IrErO4 (space group #14) by DFT (r2SCAN) (remark: 4f moments left out) => largest atomic moment 0.70 μB, magnetisation 0.00 T, lead of parallel spins over the best other order -44 meV per magnetic atom
Mn5CaI12 (space group #12) by r2SCAN+U+rVV10 (remark: the magnetic order is undecided) => largest atomic moment 4.64 μB, magnetisation 0.09 T, lead of parallel spins over the best other order -1 meV per magnetic atom
Y7Al2Te2 (space group Imm2) by DFT (r2SCAN) => largest atomic moment 0.21 μB, magnetisation 0.00 T, size of the spin polarisation at Fermi level 0.00 %, lead of parallel spins over the best other order -12 meV per magnetic atom
V2MnAg2BaO8 (space group #147) by r2SCAN+rVV10 (remark: the magnetic order is undecided) => largest atomic moment 4.03 μB, magnetisation 0.31 T, lead of parallel spins over the best other order 0.0 meV per magnetic atom